Relaxed structures from a DFT study of these cases:
- a 2-atom Bi cluster on Ir(111)
- a single Bi adatom on Ir(111)
- a 3-atom Bi cluster on Ir(111)
- a 4-atom Bi cluster on Ir(111)
- a 5-atom Bi cluster on Ir(111)
- a 6-atom Bi cluster on Ir(111)

They can include metastable forms and reference structures, such as a clean host or a free molecule. Learned potentials proposed many of the starting structures, and made any amorphous part.

A slab (Bi4Ir64), relaxed in r2SCAN+rVV10 with the first 32 atoms held:
68
Lattice="10.8442 0 0 5.4221 9.3913 0 0 0 25.1" pbc="T T F"
Ir 1.356 0.783 2
Ir 4.067 0.783 2
Ir 6.778 0.783 2
Ir 9.489 0.783 2
Ir 2.711 3.13 2
Ir 5.422 3.13 2
Ir 8.133 3.13 2
Ir 10.844 3.13 2
Ir 4.067 5.478 2
Ir 6.778 5.478 2
Ir 9.489 5.478 2
Ir 12.2 5.478 2
Ir 5.422 7.826 2
Ir 8.133 7.826 2
Ir 10.844 7.826 2
Ir 13.555 7.826 2
Ir 2.711 1.565 4.214
Ir 5.422 1.565 4.214
Ir 8.133 1.565 4.214
Ir 10.844 1.565 4.214
Ir 4.067 3.913 4.214
Ir 6.778 3.913 4.214
Ir 9.489 3.913 4.214
Ir 12.2 3.913 4.214
Ir 5.422 6.261 4.214
Ir 8.133 6.261 4.214
Ir 10.844 6.261 4.214
Ir 13.555 6.261 4.214
Ir 6.778 8.609 4.214
Ir 9.489 8.609 4.214
Ir 12.2 8.609 4.214
Ir 14.911 8.609 4.214
Ir 2.709 0.016 6.415
Ir 8.134 0.004 6.418
Ir 1.363 2.343 6.426
Ir 4.061 2.35 6.417
Ir 6.775 2.347 6.408
Ir 9.487 2.341 6.413
Ir 2.713 4.7 6.407
Ir 5.413 4.68 6.388
Ir 8.127 4.7 6.377
Ir 10.852 4.681 6.385
Ir 4.068 7.042 6.404
Ir 6.774 7.048 6.386
Ir 9.479 7.049 6.386
Ir 12.21 7.043 6.393
Ir 5.421 9.389 6.413
Ir 10.845 9.387 6.372
Ir 6.787 5.478 8.55
Ir 9.481 5.487 8.549
Ir 10.833 7.825 8.547
Ir 4.104 0.749 8.586
Ir 6.744 0.746 8.593
Ir 5.441 3.151 8.581
Ir 8.142 3.19 8.6
Ir 10.826 3.169 8.565
Ir 4.12 5.491 8.601
Ir 12.136 5.508 8.601
Ir 5.438 7.779 8.589
Ir 8.155 7.786 8.562
Ir 13.529 7.815 8.571
Ir 1.357 0.784 8.673
Ir 9.472 0.796 8.658
Ir 2.709 3.149 8.673
Bi 7.896 1.708 10.813
Bi 13.543 5.007 10.814
Bi 2.934 1.503 10.858
Bi 5.364 9.159 10.859

A slab (Bi4Ir64), relaxed in r2SCAN+rVV10 with the first 32 atoms held:
68
Lattice="10.8442 0 0 5.4221 9.3913 0 0 0 25.1" pbc="T T F"
Ir 1.356 0.783 2
Ir 4.067 0.783 2
Ir 6.778 0.783 2
Ir 9.489 0.783 2
Ir 2.711 3.13 2
Ir 5.422 3.13 2
Ir 8.133 3.13 2
Ir 10.844 3.13 2
Ir 4.067 5.478 2
Ir 6.778 5.478 2
Ir 9.489 5.478 2
Ir 12.2 5.478 2
Ir 5.422 7.826 2
Ir 8.133 7.826 2
Ir 10.844 7.826 2
Ir 13.555 7.826 2
Ir 2.711 1.565 4.214
Ir 5.422 1.565 4.214
Ir 8.133 1.565 4.214
Ir 10.844 1.565 4.214
Ir 4.067 3.913 4.214
Ir 6.778 3.913 4.214
Ir 9.489 3.913 4.214
Ir 12.2 3.913 4.214
Ir 5.422 6.261 4.214
Ir 8.133 6.261 4.214
Ir 10.844 6.261 4.214
Ir 13.555 6.261 4.214
Ir 6.778 8.609 4.214
Ir 9.489 8.609 4.214
Ir 12.2 8.609 4.214
Ir 14.911 8.609 4.214
Ir 0 -0.001 6.415
Ir 2.706 0.001 6.414
Ir 8.142 0.005 6.391
Ir 4.057 2.35 6.41
Ir 12.193 2.345 6.441
Ir 6.778 2.359 6.394
Ir 9.489 2.351 6.392
Ir 5.425 4.69 6.394
Ir 8.139 4.695 6.418
Ir 10.84 4.684 6.415
Ir 13.55 4.691 6.41
Ir 4.072 7.044 6.394
Ir 6.784 7.047 6.397
Ir 9.475 7.033 6.398
Ir 12.202 7.051 6.374
Ir 10.852 9.386 6.383
Ir 10.858 7.835 8.548
Ir 4.123 0.755 8.583
Ir 6.776 0.772 8.553
Ir 9.442 0.8 8.6
Ir 5.425 3.133 8.565
Ir 8.12 3.083 8.616
Ir 10.82 3.122 8.592
Ir 4.081 5.484 8.561
Ir 6.735 5.496 8.617
Ir 9.51 5.514 8.647
Ir 12.22 5.541 8.583
Ir 5.417 7.778 8.606
Ir 8.156 7.812 8.562
Ir 13.536 7.824 8.553
Ir 1.363 0.761 8.679
Ir 2.733 3.157 8.674
Bi 11.895 4.171 10.832
Bi 8.068 4.67 10.804
Bi 16.038 9.27 10.82
Bi 2.941 1.432 10.868

A slab (Bi4Ir64), relaxed in r2SCAN+rVV10 with the first 32 atoms held:
68
Lattice="10.8442 0 0 5.4221 9.3913 0 0 0 25.1" pbc="T T F"
Ir 1.356 0.783 2
Ir 4.067 0.783 2
Ir 6.778 0.783 2
Ir 9.489 0.783 2
Ir 2.711 3.13 2
Ir 5.422 3.13 2
Ir 8.133 3.13 2
Ir 10.844 3.13 2
Ir 4.067 5.478 2
Ir 6.778 5.478 2
Ir 9.489 5.478 2
Ir 12.2 5.478 2
Ir 5.422 7.826 2
Ir 8.133 7.826 2
Ir 10.844 7.826 2
Ir 13.555 7.826 2
Ir 2.711 1.565 4.214
Ir 5.422 1.565 4.214
Ir 8.133 1.565 4.214
Ir 10.844 1.565 4.214
Ir 4.067 3.913 4.214
Ir 6.778 3.913 4.214
Ir 9.489 3.913 4.214
Ir 12.2 3.913 4.214
Ir 5.422 6.261 4.214
Ir 8.133 6.261 4.214
Ir 10.844 6.261 4.214
Ir 13.555 6.261 4.214
Ir 6.778 8.609 4.214
Ir 9.489 8.609 4.214
Ir 12.2 8.609 4.214
Ir 14.911 8.609 4.214
Ir 2.7 0.012 6.406
Ir 10.851 0.015 6.409
Ir 4.049 2.349 6.396
Ir 6.777 2.351 6.39
Ir 9.504 2.352 6.406
Ir 5.414 4.69 6.385
Ir 8.14 4.688 6.379
Ir 10.849 4.689 6.413
Ir 13.543 4.685 6.392
Ir 4.069 7.043 6.39
Ir 9.486 7.034 6.399
Ir 12.198 7.031 6.387
Ir 6.775 7.05 6.386
Ir 10.841 9.383 6.371
Ir 13.555 9.387 6.372
Ir 12.187 2.35 6.466
Ir 4.129 0.741 8.543
Ir 6.781 0.771 8.548
Ir 9.43 0.754 8.554
Ir 5.444 3.144 8.568
Ir 8.092 3.132 8.56
Ir 2.752 3.156 8.627
Ir 4.075 5.487 8.557
Ir 6.764 5.48 8.555
Ir 9.423 5.498 8.576
Ir 12.255 5.505 8.589
Ir 5.426 7.799 8.566
Ir 8.117 7.81 8.562
Ir 10.858 7.839 8.559
Ir 13.557 7.83 8.555
Ir 1.365 0.76 8.73
Ir 10.811 3.15 8.736
Bi 10.582 1.409 10.929
Bi 3.111 1.59 10.888
Bi 10.872 5.146 10.864
Bi 12.316 3.289 12.783

A slab (Bi4Ir64), relaxed in RPBE with the first 32 atoms held:
68
Lattice="10.9924 0 0 5.4962 9.5197 0 0 0 25.4431" pbc="T T F"
Ir 1.375 0.794 2.027
Ir 4.122 0.794 2.027
Ir 6.871 0.794 2.027
Ir 9.619 0.794 2.027
Ir 2.748 3.173 2.027
Ir 5.496 3.173 2.027
Ir 8.244 3.173 2.027
Ir 10.992 3.173 2.027
Ir 4.122 5.553 2.027
Ir 6.871 5.553 2.027
Ir 9.619 5.553 2.027
Ir 12.367 5.553 2.027
Ir 5.496 7.933 2.027
Ir 8.244 7.933 2.027
Ir 10.992 7.933 2.027
Ir 13.74 7.933 2.027
Ir 2.748 1.586 4.272
Ir 5.496 1.586 4.272
Ir 8.244 1.586 4.272
Ir 10.992 1.586 4.272
Ir 4.122 3.966 4.272
Ir 6.871 3.966 4.272
Ir 9.619 3.966 4.272
Ir 12.367 3.966 4.272
Ir 5.496 6.347 4.272
Ir 8.244 6.347 4.272
Ir 10.992 6.347 4.272
Ir 13.74 6.347 4.272
Ir 6.871 8.727 4.272
Ir 9.619 8.727 4.272
Ir 12.367 8.727 4.272
Ir 15.115 8.727 4.272
Ir 2.746 0.018 6.502
Ir 8.246 0.006 6.506
Ir 1.384 2.374 6.514
Ir 4.117 2.384 6.505
Ir 6.87 2.38 6.493
Ir 9.617 2.373 6.5
Ir 5.487 4.745 6.474
Ir 11.002 4.746 6.469
Ir 2.751 4.763 6.494
Ir 8.24 4.764 6.461
Ir 4.125 7.138 6.49
Ir 6.868 7.147 6.472
Ir 9.611 7.146 6.468
Ir 12.379 7.139 6.479
Ir 5.496 9.518 6.5
Ir 10.994 9.519 6.458
Ir 4.16 0.759 8.702
Ir 6.836 0.756 8.711
Ir 5.516 3.196 8.694
Ir 8.254 3.235 8.715
Ir 10.973 3.214 8.678
Ir 4.177 5.567 8.719
Ir 6.88 5.553 8.662
Ir 9.609 5.563 8.661
Ir 12.299 5.584 8.716
Ir 5.512 7.884 8.704
Ir 8.267 7.891 8.674
Ir 10.98 7.932 8.658
Ir 13.712 7.92 8.685
Ir 1.377 0.794 8.79
Ir 9.601 0.808 8.777
Ir 2.745 3.191 8.792
Bi 2.974 1.521 11.014
Bi 8.006 1.733 10.965
Bi 13.724 5.075 10.964
Bi 5.439 9.282 11.013

A slab (Bi4Ir64), relaxed in PBEsol with the first 32 atoms held:
68
Lattice="10.834 0 0 5.417 9.3825 0 0 0 25.0764" pbc="T T F"
Ir 1.355 0.782 1.998
Ir 4.063 0.782 1.998
Ir 6.772 0.782 1.998
Ir 9.48 0.782 1.998
Ir 2.708 3.127 1.998
Ir 5.417 3.127 1.998
Ir 8.125 3.127 1.998
Ir 10.834 3.127 1.998
Ir 4.063 5.473 1.998
Ir 6.772 5.473 1.998
Ir 9.48 5.473 1.998
Ir 12.188 5.473 1.998
Ir 5.417 7.819 1.998
Ir 8.125 7.819 1.998
Ir 10.834 7.819 1.998
Ir 13.542 7.819 1.998
Ir 2.708 1.564 4.21
Ir 5.417 1.564 4.21
Ir 8.125 1.564 4.21
Ir 10.834 1.564 4.21
Ir 4.063 3.909 4.21
Ir 6.772 3.909 4.21
Ir 9.48 3.909 4.21
Ir 12.189 3.909 4.21
Ir 5.417 6.255 4.21
Ir 8.125 6.255 4.21
Ir 10.834 6.255 4.21
Ir 13.542 6.255 4.21
Ir 6.772 8.601 4.21
Ir 9.48 8.601 4.21
Ir 12.188 8.601 4.21
Ir 14.897 8.601 4.21
Ir 2.707 0.014 6.411
Ir 8.127 0.004 6.413
Ir 1.362 2.342 6.419
Ir 4.06 2.349 6.414
Ir 6.771 2.345 6.405
Ir 9.478 2.341 6.408
Ir 2.711 4.696 6.401
Ir 5.411 4.677 6.386
Ir 8.122 4.697 6.373
Ir 10.841 4.679 6.381
Ir 4.065 7.036 6.401
Ir 6.77 7.042 6.385
Ir 9.474 7.042 6.381
Ir 12.2 7.037 6.391
Ir 5.417 9.38 6.404
Ir 10.835 9.38 6.368
Ir 6.783 5.472 8.544
Ir 9.471 5.483 8.541
Ir 10.822 7.817 8.54
Ir 4.099 0.749 8.578
Ir 6.738 0.745 8.583
Ir 1.357 0.783 8.648
Ir 9.463 0.796 8.634
Ir 2.706 3.144 8.648
Ir 5.437 3.146 8.579
Ir 8.134 3.186 8.587
Ir 10.816 3.165 8.561
Ir 4.116 5.485 8.59
Ir 12.125 5.502 8.587
Ir 5.433 7.772 8.579
Ir 8.146 7.781 8.557
Ir 13.518 7.805 8.57
Bi 2.914 1.511 10.849
Bi 7.905 1.697 10.803
Bi 13.53 4.982 10.803
Bi 5.359 9.169 10.847

A slab (Bi4Ir64), relaxed in RPBE with the first 32 atoms held:
68
Lattice="10.9924 0 0 5.4962 9.5197 0 0 0 25.4431" pbc="T T F"
Ir 1.375 0.794 2.027
Ir 4.122 0.794 2.027
Ir 6.871 0.794 2.027
Ir 9.619 0.794 2.027
Ir 2.748 3.173 2.027
Ir 5.496 3.173 2.027
Ir 8.244 3.173 2.027
Ir 10.992 3.173 2.027
Ir 4.122 5.553 2.027
Ir 6.871 5.553 2.027
Ir 9.619 5.553 2.027
Ir 12.367 5.553 2.027
Ir 5.496 7.933 2.027
Ir 8.244 7.933 2.027
Ir 10.992 7.933 2.027
Ir 13.74 7.933 2.027
Ir 2.748 1.586 4.272
Ir 5.496 1.586 4.272
Ir 8.244 1.586 4.272
Ir 10.992 1.586 4.272
Ir 4.122 3.966 4.272
Ir 6.871 3.966 4.272
Ir 9.619 3.966 4.272
Ir 12.367 3.966 4.272
Ir 5.496 6.347 4.272
Ir 8.244 6.347 4.272
Ir 10.992 6.347 4.272
Ir 13.74 6.347 4.272
Ir 6.871 8.727 4.272
Ir 9.619 8.727 4.272
Ir 12.367 8.727 4.272
Ir 15.115 8.727 4.272
Ir 0.01 0.018 6.496
Ir 2.738 0.013 6.492
Ir 4.106 2.382 6.482
Ir 6.87 2.384 6.474
Ir 9.635 2.384 6.492
Ir 5.49 4.755 6.468
Ir 8.253 4.753 6.465
Ir 10.998 4.753 6.5
Ir 13.73 4.752 6.476
Ir 4.127 7.14 6.473
Ir 6.869 7.148 6.469
Ir 9.618 7.129 6.485
Ir 12.365 7.125 6.474
Ir 10.989 9.513 6.457
Ir 13.743 9.516 6.457
Ir 12.356 2.384 6.554
Ir 4.181 0.748 8.664
Ir 6.872 0.78 8.66
Ir 9.557 0.763 8.669
Ir 2.789 3.203 8.737
Ir 5.52 3.187 8.68
Ir 8.202 3.175 8.672
Ir 4.133 5.564 8.667
Ir 6.859 5.555 8.668
Ir 9.554 5.574 8.696
Ir 12.424 5.582 8.71
Ir 5.5 7.905 8.678
Ir 8.229 7.915 8.673
Ir 11.006 7.946 8.671
Ir 13.742 7.936 8.665
Ir 1.392 0.77 8.843
Ir 10.957 3.185 8.849
Bi 11.04 5.16 11.03
Bi 10.74 1.417 11.089
Bi 3.164 1.704 11.055
Bi 12.398 3.263 13.095

A slab (Bi4Ir64), relaxed in PBEsol with the first 32 atoms held:
68
Lattice="10.834 0 0 5.417 9.3825 0 0 0 25.0764" pbc="T T F"
Ir 1.355 0.782 1.998
Ir 4.063 0.782 1.998
Ir 6.772 0.782 1.998
Ir 9.48 0.782 1.998
Ir 2.708 3.127 1.998
Ir 5.417 3.127 1.998
Ir 8.125 3.127 1.998
Ir 10.834 3.127 1.998
Ir 4.063 5.473 1.998
Ir 6.772 5.473 1.998
Ir 9.48 5.473 1.998
Ir 12.188 5.473 1.998
Ir 5.417 7.819 1.998
Ir 8.125 7.819 1.998
Ir 10.834 7.819 1.998
Ir 13.542 7.819 1.998
Ir 2.708 1.564 4.21
Ir 5.417 1.564 4.21
Ir 8.125 1.564 4.21
Ir 10.834 1.564 4.21
Ir 4.063 3.909 4.21
Ir 6.772 3.909 4.21
Ir 9.48 3.909 4.21
Ir 12.189 3.909 4.21
Ir 5.417 6.255 4.21
Ir 8.125 6.255 4.21
Ir 10.834 6.255 4.21
Ir 13.542 6.255 4.21
Ir 6.772 8.601 4.21
Ir 9.48 8.601 4.21
Ir 12.188 8.601 4.21
Ir 14.897 8.601 4.21
Ir 0.009 0.016 6.407
Ir 2.7 0.011 6.4
Ir 4.049 2.347 6.393
Ir 6.771 2.348 6.387
Ir 9.494 2.35 6.403
Ir 5.412 4.686 6.382
Ir 8.132 4.685 6.378
Ir 10.839 4.686 6.409
Ir 13.534 4.685 6.385
Ir 4.068 7.037 6.386
Ir 6.77 7.044 6.383
Ir 9.479 7.029 6.396
Ir 12.187 7.026 6.384
Ir 10.832 9.376 6.369
Ir 13.544 9.379 6.37
Ir 12.179 2.349 6.456
Ir 4.119 0.736 8.541
Ir 6.772 0.769 8.54
Ir 9.419 0.752 8.547
Ir 4.074 5.483 8.548
Ir 6.758 5.474 8.549
Ir 13.544 7.821 8.545
Ir 5.437 3.138 8.562
Ir 8.085 3.129 8.555
Ir 2.743 3.159 8.605
Ir 9.416 5.494 8.571
Ir 12.244 5.501 8.58
Ir 5.42 7.793 8.558
Ir 8.111 7.802 8.554
Ir 10.847 7.828 8.552
Ir 1.372 0.76 8.702
Ir 10.804 3.138 8.707
Bi 10.594 1.394 10.915
Bi 3.125 1.681 10.88
Bi 10.871 5.075 10.855
Bi 12.226 3.22 12.846

A slab (Bi5Ir64), relaxed in r2SCAN+rVV10 with the first 32 atoms held:
69
Lattice="10.8442 0 0 5.4221 9.3913 0 0 0 25.1" pbc="T T F"
Ir 1.356 0.783 2
Ir 4.067 0.783 2
Ir 6.778 0.783 2
Ir 9.489 0.783 2
Ir 2.711 3.13 2
Ir 5.422 3.13 2
Ir 8.133 3.13 2
Ir 10.844 3.13 2
Ir 4.067 5.478 2
Ir 6.778 5.478 2
Ir 9.489 5.478 2
Ir 12.2 5.478 2
Ir 5.422 7.826 2
Ir 8.133 7.826 2
Ir 10.844 7.826 2
Ir 13.555 7.826 2
Ir 2.711 1.565 4.214
Ir 5.422 1.565 4.214
Ir 8.133 1.565 4.214
Ir 10.844 1.565 4.214
Ir 4.067 3.913 4.214
Ir 6.778 3.913 4.214
Ir 9.489 3.913 4.214
Ir 12.2 3.913 4.214
Ir 5.422 6.261 4.214
Ir 8.133 6.261 4.214
Ir 10.844 6.261 4.214
Ir 13.555 6.261 4.214
Ir 6.778 8.609 4.214
Ir 9.489 8.609 4.214
Ir 12.2 8.609 4.214
Ir 14.911 8.609 4.214
Ir 5.413 0 6.414
Ir 8.139 0.007 6.371
Ir 1.355 2.348 6.394
Ir 4.07 2.345 6.414
Ir 6.777 2.349 6.415
Ir 9.48 2.357 6.388
Ir 5.432 4.696 6.384
Ir 8.132 4.692 6.42
Ir 10.838 4.691 6.42
Ir 13.551 4.697 6.416
Ir 6.78 7.046 6.394
Ir 9.489 7.029 6.409
Ir 12.192 7.043 6.408
Ir 14.907 7.042 6.402
Ir 5.422 9.388 6.395
Ir 8.128 9.383 6.407
Ir 9.478 0.781 8.545
Ir 1.307 0.798 8.605
Ir 6.807 0.756 8.596
Ir 2.706 3.128 8.565
Ir 8.143 3.091 8.62
Ir 10.84 3.078 8.593
Ir 5.394 3.151 8.598
Ir 4.09 5.463 8.585
Ir 6.734 5.511 8.569
Ir 12.216 5.499 8.647
Ir 5.412 7.839 8.573
Ir 8.133 7.804 8.595
Ir 10.841 7.821 8.565
Ir 13.555 7.875 8.587
Ir 4.058 0.782 8.667
Ir 9.48 5.499 8.707
Bi 5.581 1.603 10.829
Bi 7.744 4.612 10.845
Bi 13.802 6.418 10.815
Bi 7.923 9.289 10.825
Bi 10.997 4.456 10.875

A slab (Bi5Ir64), relaxed in r2SCAN+rVV10 with the first 32 atoms held:
69
Lattice="10.8442 0 0 5.4221 9.3913 0 0 0 25.1" pbc="T T F"
Ir 1.356 0.783 2
Ir 4.067 0.783 2
Ir 6.778 0.783 2
Ir 9.489 0.783 2
Ir 2.711 3.13 2
Ir 5.422 3.13 2
Ir 8.133 3.13 2
Ir 10.844 3.13 2
Ir 4.067 5.478 2
Ir 6.778 5.478 2
Ir 9.489 5.478 2
Ir 12.2 5.478 2
Ir 5.422 7.826 2
Ir 8.133 7.826 2
Ir 10.844 7.826 2
Ir 13.555 7.826 2
Ir 2.711 1.565 4.214
Ir 5.422 1.565 4.214
Ir 8.133 1.565 4.214
Ir 10.844 1.565 4.214
Ir 4.067 3.913 4.214
Ir 6.778 3.913 4.214
Ir 9.489 3.913 4.214
Ir 12.2 3.913 4.214
Ir 5.422 6.261 4.214
Ir 8.133 6.261 4.214
Ir 10.844 6.261 4.214
Ir 13.555 6.261 4.214
Ir 6.778 8.609 4.214
Ir 9.489 8.609 4.214
Ir 12.2 8.609 4.214
Ir 14.911 8.609 4.214
Ir 5.422 0.001 6.386
Ir 4.055 2.341 6.38
Ir 6.787 2.346 6.372
Ir 9.493 2.333 6.399
Ir 12.189 2.333 6.403
Ir 2.712 4.695 6.386
Ir 5.425 4.705 6.372
Ir 8.129 4.693 6.383
Ir 10.855 4.701 6.366
Ir 6.767 7.055 6.399
Ir 9.499 7.05 6.366
Ir 12.223 7.057 6.406
Ir 14.912 7.056 6.422
Ir 8.114 9.389 6.403
Ir 13.567 9.387 6.422
Ir 16.255 9.385 6.489
Ir 6.711 0.828 8.546
Ir 5.414 3.126 8.546
Ir 10.833 3.206 8.539
Ir 4.073 5.397 8.546
Ir 9.498 5.484 8.542
Ir 8.193 7.779 8.539
Ir 4.074 0.801 8.561
Ir 2.73 3.127 8.562
Ir 8.109 3.164 8.553
Ir 6.795 5.44 8.553
Ir 12.177 5.473 8.553
Ir 10.829 7.809 8.553
Ir 1.384 0.798 8.723
Ir 9.47 0.83 8.75
Ir 5.453 7.786 8.749
Ir 13.521 7.807 8.698
Bi 7.775 0.137 10.909
Bi 10.915 1.967 10.915
Bi 4.005 6.666 10.908
Bi 7.155 8.465 10.915
Bi 15.607 9.017 12.929

A slab (Bi5Ir64), relaxed in RPBE with the first 32 atoms held:
69
Lattice="10.9924 0 0 5.4962 9.5197 0 0 0 25.4431" pbc="T T F"
Ir 1.375 0.794 2.027
Ir 4.122 0.794 2.027
Ir 6.871 0.794 2.027
Ir 9.619 0.794 2.027
Ir 2.748 3.173 2.027
Ir 5.496 3.173 2.027
Ir 8.244 3.173 2.027
Ir 10.992 3.173 2.027
Ir 4.122 5.553 2.027
Ir 6.871 5.553 2.027
Ir 9.619 5.553 2.027
Ir 12.367 5.553 2.027
Ir 5.496 7.933 2.027
Ir 8.244 7.933 2.027
Ir 10.992 7.933 2.027
Ir 13.74 7.933 2.027
Ir 2.748 1.586 4.272
Ir 5.496 1.586 4.272
Ir 8.244 1.586 4.272
Ir 10.992 1.586 4.272
Ir 4.122 3.966 4.272
Ir 6.871 3.966 4.272
Ir 9.619 3.966 4.272
Ir 12.367 3.966 4.272
Ir 5.496 6.347 4.272
Ir 8.244 6.347 4.272
Ir 10.992 6.347 4.272
Ir 13.74 6.347 4.272
Ir 6.871 8.727 4.272
Ir 9.619 8.727 4.272
Ir 12.367 8.727 4.272
Ir 15.115 8.727 4.272
Ir 5.488 0.001 6.499
Ir 8.251 0.007 6.457
Ir 1.376 2.381 6.48
Ir 4.128 2.377 6.502
Ir 6.87 2.381 6.502
Ir 9.611 2.391 6.474
Ir 5.507 4.761 6.474
Ir 8.244 4.756 6.505
Ir 10.987 4.756 6.506
Ir 13.736 4.764 6.501
Ir 6.875 7.143 6.481
Ir 9.619 7.126 6.496
Ir 12.362 7.137 6.493
Ir 15.112 7.138 6.488
Ir 5.498 9.517 6.478
Ir 8.241 9.513 6.493
Ir 1.323 0.81 8.719
Ir 6.9 0.763 8.709
Ir 9.609 0.791 8.655
Ir 8.256 3.13 8.735
Ir 10.989 3.119 8.708
Ir 2.742 3.17 8.676
Ir 5.467 3.194 8.715
Ir 4.144 5.538 8.701
Ir 6.827 5.588 8.684
Ir 5.487 7.946 8.685
Ir 8.244 7.911 8.712
Ir 10.989 7.926 8.676
Ir 13.74 7.983 8.702
Ir 4.115 0.795 8.788
Ir 9.608 5.575 8.82
Ir 12.382 5.575 8.768
Bi 5.671 1.621 10.985
Bi 11.136 4.513 11.032
Bi 7.84 4.66 10.999
Bi 13.985 6.508 10.968
Bi 8.03 9.422 10.975

A slab (Bi5Ir64), relaxed in PBEsol with the first 32 atoms held:
69
Lattice="10.834 0 0 5.417 9.3825 0 0 0 25.0764" pbc="T T F"
Ir 1.355 0.782 1.998
Ir 4.063 0.782 1.998
Ir 6.772 0.782 1.998
Ir 9.48 0.782 1.998
Ir 2.708 3.127 1.998
Ir 5.417 3.127 1.998
Ir 8.125 3.127 1.998
Ir 10.834 3.127 1.998
Ir 4.063 5.473 1.998
Ir 6.772 5.473 1.998
Ir 9.48 5.473 1.998
Ir 12.188 5.473 1.998
Ir 5.417 7.819 1.998
Ir 8.125 7.819 1.998
Ir 10.834 7.819 1.998
Ir 13.542 7.819 1.998
Ir 2.708 1.564 4.21
Ir 5.417 1.564 4.21
Ir 8.125 1.564 4.21
Ir 10.834 1.564 4.21
Ir 4.063 3.909 4.21
Ir 6.772 3.909 4.21
Ir 9.48 3.909 4.21
Ir 12.189 3.909 4.21
Ir 5.417 6.255 4.21
Ir 8.125 6.255 4.21
Ir 10.834 6.255 4.21
Ir 13.542 6.255 4.21
Ir 6.772 8.601 4.21
Ir 9.48 8.601 4.21
Ir 12.188 8.601 4.21
Ir 14.897 8.601 4.21
Ir 5.411 0 6.408
Ir 8.132 0.007 6.367
Ir 1.357 2.346 6.392
Ir 4.067 2.345 6.411
Ir 6.77 2.346 6.41
Ir 9.474 2.353 6.384
Ir 5.428 4.693 6.381
Ir 8.125 4.688 6.414
Ir 10.827 4.687 6.413
Ir 13.538 4.694 6.411
Ir 6.774 7.04 6.391
Ir 9.481 7.026 6.405
Ir 12.184 7.036 6.404
Ir 14.895 7.036 6.399
Ir 5.418 9.379 6.39
Ir 8.121 9.376 6.402
Ir 9.472 0.778 8.538
Ir 1.307 0.797 8.594
Ir 4.06 0.785 8.642
Ir 6.801 0.756 8.584
Ir 2.703 3.126 8.563
Ir 8.138 3.085 8.605
Ir 10.83 3.077 8.582
Ir 5.394 3.151 8.589
Ir 4.085 5.46 8.576
Ir 6.73 5.506 8.562
Ir 12.201 5.493 8.626
Ir 5.409 7.831 8.568
Ir 8.125 7.797 8.587
Ir 10.832 7.814 8.562
Ir 13.544 7.866 8.578
Ir 9.469 5.492 8.68
Bi 5.577 1.606 10.824
Bi 7.729 4.577 10.839
Bi 13.76 6.393 10.807
Bi 7.944 9.299 10.815
Bi 10.972 4.463 10.867

A slab (Bi5Ir64), relaxed in RPBE with the first 32 atoms held:
69
Lattice="10.9924 0 0 5.4962 9.5197 0 0 0 25.4431" pbc="T T F"
Ir 1.375 0.794 2.027
Ir 4.122 0.794 2.027
Ir 6.871 0.794 2.027
Ir 9.619 0.794 2.027
Ir 2.748 3.173 2.027
Ir 5.496 3.173 2.027
Ir 8.244 3.173 2.027
Ir 10.992 3.173 2.027
Ir 4.122 5.553 2.027
Ir 6.871 5.553 2.027
Ir 9.619 5.553 2.027
Ir 12.367 5.553 2.027
Ir 5.496 7.933 2.027
Ir 8.244 7.933 2.027
Ir 10.992 7.933 2.027
Ir 13.74 7.933 2.027
Ir 2.748 1.586 4.272
Ir 5.496 1.586 4.272
Ir 8.244 1.586 4.272
Ir 10.992 1.586 4.272
Ir 4.122 3.966 4.272
Ir 6.871 3.966 4.272
Ir 9.619 3.966 4.272
Ir 12.367 3.966 4.272
Ir 5.496 6.347 4.272
Ir 8.244 6.347 4.272
Ir 10.992 6.347 4.272
Ir 13.74 6.347 4.272
Ir 6.871 8.727 4.272
Ir 9.619 8.727 4.272
Ir 12.367 8.727 4.272
Ir 15.115 8.727 4.272
Ir 5.497 0.002 6.471
Ir 4.11 2.373 6.463
Ir 6.88 2.377 6.457
Ir 9.623 2.363 6.485
Ir 12.355 2.363 6.489
Ir 2.75 4.76 6.471
Ir 5.499 4.77 6.457
Ir 8.24 4.757 6.465
Ir 11.004 4.765 6.451
Ir 9.628 7.147 6.451
Ir 6.858 7.153 6.485
Ir 12.392 7.154 6.492
Ir 15.116 7.153 6.508
Ir 8.224 9.518 6.489
Ir 13.753 9.514 6.509
Ir 16.477 9.513 6.576
Ir 4.13 0.813 8.672
Ir 6.801 0.841 8.662
Ir 2.769 3.17 8.673
Ir 5.488 3.169 8.657
Ir 8.22 3.209 8.665
Ir 10.982 3.25 8.654
Ir 4.129 5.469 8.662
Ir 6.889 5.514 8.665
Ir 12.344 5.548 8.665
Ir 9.629 5.559 8.653
Ir 8.306 7.886 8.655
Ir 10.976 7.916 8.665
Ir 1.406 0.811 8.844
Ir 13.703 7.912 8.816
Ir 9.6 0.842 8.862
Ir 5.529 7.892 8.861
Bi 7.896 0.141 11.069
Bi 11.051 1.98 11.077
Bi 4.069 6.769 11.069
Bi 7.237 8.577 11.077
Bi 15.82 9.139 13.18
